Calculations on the gas-phase dissociation IrCl(CO) → Ir(CO) + Cl with ωB97M-V//ωB97X-D3(BJ) (remark: not checked against measurements) yield an energy required to break the bond at T = 0 K of 3.50 eV.
With ωB97M-V//ωB97X-D3(BJ), we obtain for the gas-phase dissociation SiEtF → SiEt + F (remark: not checked against measurements) an energy required to break the bond at T = 0 K of 6.37 eV.
Calculations on the gas-phase dissociation GaEt2 → GaEt + C2H5 with B2GP-PLYP-D3(BJ)//ωB97X-D3(BJ) (remark: not checked against measurements) yield an energy required to break the bond at T = 0 K of 1.23 eV.
Calculations on the dissociation of ZrOCl2 into ZrCl2 and O in the gas phase with CCSD(T)//ωB97X-D3(BJ) (remark: not checked against measurements) yield an energy required to break the bond at T = 0 K of 7.71 eV.